DFT results

When the (11-20) surface of CoPt3Cu3 in R3m (6.6 Å film) is calculated with DFT-r2SCAN (remark: doubtful), the work function φ is 4.76 eV.
We ran DFT-r2SCAN on the (11-20) surface plane of Co2Fe2Mn3 in R-3m, no. 166 (4.8 Å film) (remark: doubtful) and found that its work function φ is 4.56 eV.
When the (10-10) surface plane of Al5Ga in P-3m1, no. 164 (4.9 Å film) is calculated with HLE17, the work function φ is 4.87 eV.
We ran DFT-r2SCAN on the (110) surface of Zr2Al3 in P4/m (18.7 Å film) and found that its work function φ is 3.59 eV.